First-principles data

We ran PBEsol on the band of the Si-O stretch of OH bonded to Si (mixed with the motion of the slab's own bonds; bend of OH bonded to Si; 5 modes per cell) at the reacting site before the step Hf-O-H* + TiCl4 → Hf-O-TiCl3* + HCl (earlier: HfCl4 binds at O-H and loses Cl as HCl, then H2O replaces the grafted group's Cl with OH, releasing HCl (three times)) on hydroxylated (101) face of α-cristobalite SiO₂ with 4.9 OH nm⁻² present as single silanols (1.6 nm² surface cell) (remark: not checked against measurements; rough, from few k-points) and found that its infrared intensity (per cell, summed over both in-plane directions) is 400 km/mol.